DFT results

TASK gives Bi on the Te site (next to 3 W) in WMoSe2Te2 [P3m1] (1 in 8) (remark: doubtful: the moment doesn't fit the electron count, so bands are partly filled on this k-mesh) a total magnetic moment per cell of 0.875 Bohr magnetons and a highest spin moment of any atom of 0.135 Bohr magnetons.
PBE+D3(BJ) gives As on the S site (next to 3 Mo) in TaMoS2Te2 [P3m1] (1 in 8) an average nearest-neighbor distance at the 3-coordinate dopant site of 2.538 Å.
PW91 predicts that KAgIn2Se4 [I-4] has an atomic volume of 32 Å3/atom.
DFT (LDA) gives P on the O site in orthorhombic HgO (1 in 16) a total magnetic moment per cell of 1 Bohr magnetons and a highest spin moment of any atom of 0.425 Bohr magnetons.